Relaxed structures from a DFT study of a free-standing (001) film of 6 cation layers cut from tetragonal (P42/nmc) ZrO2; indexed on a 3.6 × 3.6 × 5.2 Å cell, with 2 × (O added as a peroxide) on each face per 26 Å² cell

They can include metastable forms, forms that only their symmetry keeps from distorting, and reference structures, such as a clean host or a free molecule. Many lattices were held, and may come from another functional. Learned potentials proposed many of the starting structures, and made any amorphous part.

A film (28 O and 12 Zr atoms), relaxed in r2SCAN+rVV10:
40
Lattice="5.0837 0 0 0 5.0837 0 0 0 31" pbc="T T F"
O 0.73 1.924 7
O 3.297 3.461 7.74
O 4.362 4.497 7.853
O 1.402 1.137 8.01
Zr 5.018 2.612 8.727
Zr 2.64 5.006 9.06
O 1.422 3.483 9.73
O 3.981 1.309 9.969
O 3.855 3.844 10.427
O 1.554 0.845 10.744
Zr 2.588 2.533 11.405
Zr 5.03 5.076 11.653
O 0.954 3.343 12.305
O 3.661 1.247 12.674
O 3.642 3.787 13.025
O 0.974 0.791 13.409
Zr 4.999 2.536 14.034
Zr 2.607 5.071 14.321
O 1.567 3.317 14.931
O 3.968 1.243 15.342
O 3.968 3.785 15.658
O 1.567 0.775 16.069
Zr 2.607 2.529 16.679
Zr 4.999 5.078 16.966
O 0.975 3.333 17.591
O 3.642 1.246 17.975
O 3.661 3.789 18.326
O 0.954 0.801 18.695
Zr 5.031 2.535 19.348
Zr 2.588 5.076 19.595
O 1.554 3.388 20.256
O 3.855 1.303 20.574
O 3.981 3.852 21.031
O 1.423 0.942 21.27
Zr 2.64 2.465 21.94
Zr 5.019 0.072 22.274
O 1.402 3.68 22.991
O 4.363 1.958 23.147
O 3.298 0.922 23.261
O 0.737 4.474 24
